First-principles data

With HSE06, we obtain for Sr<sub>2</sub>ZnRhO<sub>6</sub> (space group R-3) a calculated minimum direct band gap of 1.17 eV.
Calculations on K<sub>3</sub>Y<sub>2</sub>PuS<sub>6</sub> (space group C2/m) with r2SCAN+rVV10 shifted to the HSE06 gap yield a calculated offset of the absorption onset above the band gap of 0.58 eV, a photon energy at which the direct absorption coefficient reaches 10 μm⁻¹ of 4.44 eV, an optical absorption coefficient for vertical transitions at a wavelength of 589 nm of 0.00 per μm and a limiting efficiency of a 0.5-micrometre-thick solar cell based on the direct absorption spectrum of 3.6 %.
With r²SCAN, we obtain for Fr<sub>2</sub>RbF<sub>3</sub> (space group Immm) a valence-band separation E<sub>v1</sub> − E<sub>v2</sub> of 0.00 eV.
With r2SCAN+rVV10, we obtain for SrPb<sub>2</sub>MgCl<sub>8</sub> (space group P2/m) an electron effective mass along the b axis of 0.42 m0, an effective electron mass at 11° to the c direction of 0.90 m0 and a m<sub>e</sub>* (11° from a*) of 5.7 m0.